Computed values

| formula | space group | theory | result |
|---|---|---|---|
| lead chromium sulfide PbCr4S8 | F-43m | r²SCAN, at 300 K with vibrations | equilibrium volume at 300 K (r2SCAN + phonons) 20.79 Å3/atom |
| NaCl-type protactinium monocarbide | - | r²SCAN+rVV10 | ΔHf -0.58 eV/atom |
| Dy2TeS2 | Pnma | r²SCAN, on the structure from HSE06 | ε∞ (r2SCAN) 8.85 |
| barium zinc oxide BaZn2O3 | Immm | DFT-r2SCAN | average sound velocity vm 3.22 km/s; longitudinal sound velocity along the fastest direction 5.96 km/s; minimum sound velocity over all directions 2.24 km/s; acoustic impedance Z (polycrystal) 36.5 MRayl; κ_min (Cahill, 300 K) 0.99 W m⁻¹ K⁻¹ |